Simulation summary

With scalar-relativistic LDA, we obtain for the N–Rb pair (neutral atoms, isolated) (lowest electronic state found, spin-unrestricted) (remark: unlike r2SCAN's) a net unpaired electron count at an internuclear distance of 1.8 Å of 0.00.
Calculations on the Ni–La pair (neutral atoms, isolated) (lowest electronic state found, spin-unrestricted) with scalar-relativistic r²SCAN yield a net unpaired electron count at an internuclear distance of 1.3 Å of 1, a net unpaired electron count at an internuclear distance of 1.4 Å of 1, a net unpaired electron count at an internuclear distance of 1.5 Å of 1, a net unpaired electron count at an internuclear distance of 1.6 Å of 1, a net unpaired electron count at an internuclear distance of 1.8 Å of 1 and a net unpaired electron count at an internuclear distance of 2 Å of 1.